First-principles data

r2SCAN ΔSCF on r2SCAN+rVV10 geometries run on (101) surface of α-cristobalite SiO2 with a single-silanol density of 4.9 nm⁻², surface O atom (bonded to H and Si, and to La of the adsorbate; 0.1 Å above the adsorbate-free surface's top heavy atom) beside intact adsorbed La(iPrCp)3, coverage 0.61 per nm² (remark: its lab check passed, but had no case like this) finished: O 1s core ionization energy (relative to the vacuum level of the surface with no adsorbate, calibrated using one experimental peak) = 538.63 eV, O 1s relative binding energy (substrate line set to zero) = 0.66 eV, O 1s CLS in the initial-state approximation, relative to the substrate peak = 0.69 eV, final-state contribution to the O 1s core-level shift relative to the substrate peak = -0.03 eV